Computed values

ZrGeSSe$_3$ (Cmc2$_1$), ultrathin sheet, 2L by rVV10 -> EA 4.34 eV
Zn$_3$HgSTe$_3$ (P3m1), (11-20) surface, film 10.6 angstroms in thickness by HSE12s -> EA 3.62 eV
WSTe, ultrathin sheet by DFT-PBEsol -> EA 3.71 eV
RhClI$_2$ (C2/m), ultrathin sheet, 2L by HSE12s -> EA 4.21 eV
NiY$_2$F$_8$ (C2/m), (001) surface, film 8.6 angstroms in thickness by DFT-HSE06 -> EA 1.60 eV
Cd$_5$STe$_4$ (Cm), (010) surface, film 9.0 angstroms in thickness by N12 -> EA 3.68 eV
YFrO$_2$ (P6$_3$/mmc), (11-20) surface, film 3.5 angstroms in thickness by r2SCAN+D3(BJ) -> EA 1.05 eV
BiPtLa (P6$_3$mc), (11-20) surface, film 9.4 angstroms in thickness by v2-sregTM -> EA 3.64 eV
α-Fe$_2$O$_3$, (11-20) surface, film 9.4 angstroms in thickness by DFT-HSE06 -> EA 5.62 eV; vs measured: Fe2O3 (α, R-3c): electron affinity 4.5 eV
Ga$_3$N$_2$P (P3m1), (11-20) surface, film 10.2 angstroms in thickness by v2-sregTM -> EA 4.40 eV
BiCa$_2$F (P2$_1$/c), (001) surface, film 10.3 angstroms in thickness by BEEF-vdW -> EA 2.82 eV
NiRb$_2$Br$_4$Cl$_2$ (I4/mmm), (101) surface, film 5.8 angstroms in thickness by DFT-HSE06 (remark: doubtful: this k-mesh is coarse for a metal) -> EA 5.40 eV
CuGeAsSe (R3m), (11-20) surface, film 7.9 angstroms in thickness by vdW-DF2 -> EA 4.83 eV
Hf3Zr2SSe9 (Cm), sheet, 2 layers by HSE12 -> EA 4.86 eV
scheelite-type MoCaO$_4$, (001) surface, film 5.7 angstroms in thickness by r2SCAN+rVV10 -> EA 3.64 eV
Pb3O4 (Pbam), (100) surface, 17.0 Å film by DFT-r2SCAN -> EA 4.71 eV
Cd$_6$SSe$_5$ (P31m), (10-10) surface, film 19.2 angstroms in thickness by DFT-HSE06 -> EA 4.34 eV
SnCdO$_3$ (R3c), (11-20) surface, film 11.1 angstroms in thickness by DFT-r2SCAN -> EA 5.50 eV
CsIBr$_2$ (R-3m), (11-20) surface, film 6.4 angstroms in thickness by r2SCAN+SOC -> EA 4.02 eV
CdNa$_4$As$_2$ (R-3m), (11-20) surface, film 10.2 angstroms in thickness by DFT-r2SCAN -> EA 2.88 eV
ZrBr2 (R-3), (10-11) surface, 14.5 Å film by HLE16 -> EA 5.90 eV
PdRb$_2$O$_2$ (Immm), (010) surface, film 12.3 angstroms in thickness by DFT-HSE06 -> EA 1.46 eV
YHBrI, neutral vacancy on the yttrium sublattice (VY) in a sheet, 36 atoms/cell by r2SCAN+rVV10 (remark: doubtful) -> EA 5.21 eV
VNbO$_5$ (P4/nmm), (100) surface, film 16.9 angstroms in thickness by DFT-HSE06 -> EA 5.37 eV